## titanium trialuminide (Al3Ti) (space group No. 139), (103) surface plane, outer planes as cut: Al/Al/Ti/Al at depths of 0.0/0.6/1.1/1.7 Å, axes: 3.8 × 3.8 × 8.6 Å
optB88-vdW//rev-vdW-DF2 results
remark: not checked against measurements
E_surf (at mid-range chemical potentials): 1.72 J/m2

## t-HfO2 (110) slab in vacuum (P42/nmc, 8 cation layers), indices referred to a 3.6 × 3.6 × 5.2 Å cell, in-plane lattice parameters optimized, as-cut areas used, clean surfaces
r²SCAN on r²SCAN+rVV10 geometries results
remark: not checked against measurements
E_surf (mean of both faces): 1.81 J/m2
ΔE_tot w.r.t. the bulk P21/c phase: 515.1 meV per cation
relative energy of the parent bulk polymorph, referenced to bulk monoclinic P21/c: 147.5 meV per cation
unsigned vacuum potential jump ΔV_vac between opposite faces: 0.02 eV

## a free-standing (100) film of 6 cation layers cut from θ (C2/m) Al2O3, indexed on a 11.8 × 2.9 × 5.6 Å cell, bare
r²SCAN+rVV10 results
remark: not checked against measurements
E_surf (mean of both faces): 1.00 J/m2
energy relative to the bulk α (corundum, R-3c) phase: 246.0 meV per cation
energy of the crystal that it was cut from relative to the bulk α (corundum, R-3c) phase: 76.9 meV per cation
unsigned vacuum potential jump ΔV_vac between opposite faces: 0.00 eV

## a free-standing (01-11) film of 6 cation layers cut from hexagonal (P-3m1) La2O3, indexed on a 3.9 × 3.9 × 6.1 Å cell, in-plane lattice relaxed, with areas as cut, bare
one-shot HSE06 on r²SCAN+rVV10 orbitals and geometries results
remark: not checked against measurements
E_surf (mean of both faces): 0.65 J/m2
energy relative to the bulk hexagonal (P-3m1) phase: 185.2 meV per cation

## a free-standing (110) film of 8 cation layers cut from monoclinic (P21/c) ZrO2, 1×2 cell, bare
r²SCAN+rVV10 results
remark: not checked against measurements
E_surf (mean of both faces): 1.71 J/m2
ΔE_tot w.r.t. the bulk P21/c phase: 514.1 meV per cation
unsigned vacuum potential jump ΔV_vac between opposite faces: 0.00 eV

## a free-standing (101) film of 4 cation layers cut from anatase (I41/amd) TiO2, 2×1 cell, with 2 × (O replaced by 2 F) on each face per 39 Å² cell
one-shot HSE06 on r²SCAN+rVV10 orbitals and geometries results
remark: not checked against measurements
E_surf (mean of both faces, relative to the crystal and free HF and H2O at 0 K): -0.54 J/m2
E(products) − E(reactants) per O replaced by 2 F when the clean slab reacts with HF and liberates H2O: -1.343 eV
IP − IP_bare (each from the bulk valence band edge and averaged over both faces): 1.80 eV

## a free-standing (110) film of 3 cation layers cut from rutile (P42/mnm) GeO2, bare
LDA on r²SCAN+rVV10 geometries results
remark: not checked against measurements
E_surf (mean of both faces): 1.37 J/m2
energy above the bulk P42/mnm rutile phase: 511.7 meV per cation
unsigned vacuum potential jump ΔV_vac between opposite faces: 0.00 eV

## nickel monosilicide (NiSi) (space group No. 62), (110) surface plane, outer planes as cut: Si/Si/Ni2/Si at depths of 0.0/0.4/0.9/1.4 Å, axes: 5.2 × 3.4 × 5.6 Å
RPBE//rev-vdW-DF2 results
remark: not checked against measurements
E_surf (at mid-range chemical potentials): 1.46 J/m2

## WAl5 (space group P6322), (10-12) surface, outer planes as cut: AlW/Al2/AlW/Al2 at depths of 0.0/0.5/1.0/1.5 Å
RPBE//rev-vdW-DF2 results
remark: not checked against measurements
E_surf (at mid-range chemical potentials): 2.05 J/m2

## cobalt disilicide (CoSi2) (space group No. 225), (311) surface plane, outer planes as cut: Co/Si/Si/Co at depths of 0.0/0.4/1.2/1.6 Å
optB88-vdW//rev-vdW-DF2 results
remark: not checked against measurements
E_surf (at mid-range chemical potentials): 2.33 J/m2

## zirconium disilicide (ZrSi2) (space group No. 63), (021) surface plane, outer planes as cut: Si/Si/Si/Si at depths of 0.0/0.4/1.3/1.6 Å, axes: 3.7 × 14.8 × 3.7 Å
RPBE//rev-vdW-DF2 results
remark: not checked against measurements; the surface reconstructs far from this termination
E_surf (at mid-range chemical potentials): 1.73 J/m2

## β-Ga2O3 film (C2/m phase, (100) orientation, free-standing, 6 cation layers), indexed on a 12.2 × 3.0 × 5.8 Å cell, 2×1 cell, with 2 × (O replaced by NH) on each face per 35 Å² cell
r²SCAN+rVV10 results
remark: not checked against measurements
E_surf (mean of both faces, relative to the crystal and free NH3 and H2O at 0 K): 1.25 J/m2
energy relative to the bulk β (C2/m) phase and free NH3 and H2O at 0 K: 230.5 meV per cation
energy per O-to-NH exchange on the clean film by reaction with NH3 and loss of H2O (products minus reactants): 0.402 eV

## a free-standing (-111) film of 5 cation layers cut from monoclinic (P21/c) Hf0.5Zr0.5O2, Hf and Zr in alternate planes, with 5 H2O taken up on each face per 44 Å² cell
LDA on r²SCAN+rVV10 geometries results
remark: the same calculation in r2SCAN+rVV10 missed its lab check
E_surf (mean of both faces, relative to the crystal and free H2O at 0 K): -1.25 J/m2
[E(slab + n H2O) − E(bare slab) − n E(H2O)]/n: -1.424 eV

## free-standing rutile (P42/mnm) SnO2(101) slab with 5 cation layers, unpassivated
one-shot HSE06 on r²SCAN+rVV10 orbitals and geometries results
remark: not checked against measurements
E_surf (mean of both faces): 1.64 J/m2
energy above the bulk P42/mnm rutile phase: 557.1 meV per cation

## 6-cation-layer free-standing (10-10) slab of hexagonal wurtzite ZnO (P63mc), 2×1 cell, with 1 × (O replaced by 2 Cl) on each face per 34 Å² cell
LDA on r²SCAN+rVV10 geometries results
remark: not checked against measurements
E_surf (mean of both faces, relative to the crystal and free HCl and H2O at 0 K): 0.03 J/m2
energy relative to the bulk wurtzite (P63mc) phase and free HCl and H2O at 0 K: 4.9 meV per cation
E(products) − E(reactants) per O replaced by 2 Cl when the clean slab reacts with HCl and liberates H2O: -2.319 eV
unsigned vacuum potential jump ΔV_vac between opposite faces: 0.01 eV

## PdAl(201) (space group No. 198), outer planes as cut: Pd/Pd/Pd/Pd at depths of 0.0/0.2/0.6/0.8 Å
rev-vdW-DF2 results
remark: not checked against measurements
E_surf (at mid-range chemical potentials): 2.13 J/m2
E_surf (Al-poor limit): 1.86 J/m2
E_surf (Al-rich limit): 2.40 J/m2

## a free-standing (0001) film of 6 cation layers cut from wurtzite (P63mc) AlN, 2×2 cell, with 3 × (Cl⁻ added on the positive face and H⁺ added on the negative face) per 33 Å² cell
one-shot HSE06 on r²SCAN+rVV10 orbitals and geometries results
remark: not checked against measurements
E_surf (mean of both faces, relative to the crystal and free HCl at 0 K): 0.10 J/m2
relative energy (bulk P63mc wurtzite plus free HCl at 0 K set to zero): 17.2 meV per cation

## titanium mononitride (TiN) (space group No. 225), (201) surface plane, unreconstructed (100) vicinal
r²SCAN+rVV10 on rescaled PBEsol geometries results
remark: not checked against measurements
E_surf: 2.59 J/m2

## hafnium monosilicide (HfSi) (space group No. 62), (111) surface plane, outer planes as cut: Hf/Hf/Si/Hf at depths of 0.0/0.3/0.6/0.7 Å, axes: 6.9 × 3.8 × 5.2 Å
RPBE//rev-vdW-DF2 results
remark: not checked against measurements
E_surf (at mid-range chemical potentials): 2.35 J/m2

## ScSi (space group Cmcm), (111) surface, outer planes as cut: Si/Si/Sc/Sc at depths of 0.0/1.7/1.9/2.5 Å, axes: 4.0 × 9.9 × 3.7 Å
r²SCAN+rVV10//rev-vdW-DF2 results
remark: not checked against measurements
E_surf (at mid-range chemical potentials): 2.50 J/m2